First-principles data

* CsUTiTe5 in Pmma: r²SCAN average volume per atom 35.1 Å³ per atom
* Pb4CdTe5 in I4/mmm, -1% biaxial strain in the (001) plane: HSE06 calculated minimum vertical band gap 1.293 eV, strain energy 2.559 meV/atom, ⟨σ_∥⟩ (tension positive) -1.188 GPa
* NbNi8 in I4/mmm: SevenNet-0 (machine-learned potential) bulk elastic modulus 208 GPa
* AgZn2GaO4 in C2: GGA-PBEsol (remark: doubtful: it relaxed to a cell whose proportions differ from the given one's by over 8%) average volume per atom 12.6 Å³ per atom
* Bi2InO4F in C2/m: MACE-MPA-0 (machine-learned potential) average volume per atom 14.5 Å³ per atom
* ordered In0.25Al0.75As0.125P0.125Sb0.75 in Cm, -4.5% biaxial strain in the (001) plane, other dimensions held: HSE06 average distance from each atom to its closest neighbor 2.497 angstrom, shortest Al–X distance (X in the first shell) 2.371 angstrom, maximum first-shell bond length around aluminum 2.624 angstrom
* Pt6FeCo5 in Immm: GGA-PBEsol density of states within about 0.4 eV of the Fermi energy 1.494 states/eV per atom, DOS spin polarization near E_F -56.19 %, maximum spin magnetic moment on a single atom 2.998 μB
* La4NbZrO10 in Amm2: MACE-MPA-0 (machine-learned potential) formation energy -3.42 eV atom⁻¹